Calculated properties

[r2SCAN+rVV10] AsIn3S6 in P-1, #2: crystal density = 4.60 g cm⁻³, formation energy with respect to competing phases = 21 meV per atom, energy of cohesion = 3.55 eV per atom
[r2SCAN+rVV10] Cu2Ge2MoTe5 in P1, #1, non-spin-polarized: average volume per atom = 26.0 Å³ per atom
[DFT-HSE06] yttrium metaborate in P1, #1: calculated smallest valence-to-conduction band separation at the same k-point = 7.25 eV
[DFT-r2SCAN] AlBaSn3 in C2/m, #12: calculated energy gap = 0.00 eV
[DFT-r2SCAN] LaNbO in P4/nmm, #129: crystal density = 7.84 g cm⁻³, formation energy with respect to competing phases = 69 meV per atom, energy of cohesion = 6.38 eV per atom, N(EF) = 0.76 per eV per atom
[r2SCAN+U] NiO5RhSc in Cc, #9: crystal density = 5.44 g cm⁻³, formation energy with respect to competing phases = 100 meV per atom
[DFT-r2SCAN] Ag2CF6MnO2 (2 0 -1) surface in C2/m, #12: ionisation energy = 7.08 eV
[DFT-PBEsol] Co7IrMg4Y4 in Cmm2, #35: formation energy from the elements = -0.15 eV per atom
[DFT-r2SCAN] Ga2InMn12V9 in I4/mmm, #139: total magnetic moment per atom = 0.50 μB per atom
[a test of r2SCAN+U's magnetic order (no splitting calculated)] MnWO4 in I41md (remark: not an altermagnet): average altermagnetic spin splitting (HSE06) = 0.000 eV
[DFT-r2SCAN] C2Ta2Zr in Cm, #8: formation energy from the elements = -0.79 eV per atom
[DFT-r2SCAN] Mg2SiO4 in P-3m1, (21-30) surface: γ_surf = 1.74 J/m²
[DFT-r2SCAN] Ni3Pd13Te2 in C2/m, #12: formation energy with respect to competing phases = 34 meV per atom, N(EF) = 0.63 per eV per atom
[DFT-r2SCAN] Sc2VN3 in Immm: total magnetic moment per atom = 0.00 μB per atom
[r2SCAN+U] Fe4MnO8Ra in P31c, #159: crystal density = 5.87 g cm⁻³, formation energy with respect to competing phases = 51 meV per atom
[DFT-r2SCAN] FeIrV2 in Pccm, #49: total magnetic moment per atom = 0.64 μB per atom
[r2SCAN+U+rVV10] CrF8Ti in P4_12_12, #92 (remark: the magnetic order is undecided): total magnetic moment per atom = 0.20 μB per atom
[DFT-r2SCAN] LiNi2O4 in Fd-3m, #227 (remark: the magnetic order is undecided): total magnetic moment per atom = 0.00 μB per atom
[r2SCAN+rVV10] Cs8Pb3S4Sn2 (1 1 0) surface in P1, #1 (remark: perhaps lowered by a distortion): γ_surf = 0.23 J/m²
[r2SCAN+rVV10] MgAl2Te4 in I-4: compression modulus = 32 GPa
[r2SCAN+U] AsCo5O8 in C2/m, #12: formation energy from the elements = -1.34 eV per atom
[DFT-r2SCAN] wurtzite Ge0.5Si0.5: formation energy from the elements = 0.03 eV per atom
[r2SCAN+rVV10] Zn4SnO5 in Pm: crystal density = 6.14 g cm⁻³, formation energy with respect to competing phases = 33 meV per atom, energy of cohesion = 4.04 eV per atom, N(EF) = 0.04 per eV per atom
[DFT-PBEsol] L21 Pd2SnTi (2 1 1) surface: work function = 4.35 eV